Calculated properties

compound & system & method & remark & ¹¹⁵In quadrupolar coupling constant C_Q [MHz] & η$_Q$ \\
\hline
InGaZnO$_4$ with an amorphous structure & In atom (bonded to 5 O; 3.73 Å from the defect) at interstitial H (charge -1; as H on metal; nearest metals In at 1.8 Å, Zn at 2.0 Å, In at 2.2 Å, In at 2.7 Å and Zn at 2.8 Å) & DFT (r2SCAN) & such values missed their lab check, which had only other elements; a learned potential made the glass; usually not the lowest form at this charge & -136 & 0.74 \\